Calculations on the Si_2Ge≡Ge• dangling bond with added F, near the SiO2/relaxed Si0.5Ge0.5(001) interface (0.9 Å into the Si0.5Ge0.5 from interface 1) with HISS (remark: one site in one model; shallow levels aren't counted; a lower structure may be missing) yield a defect charge q stable over the whole Si0.5Ge0.5 bandgap of 0.00 e.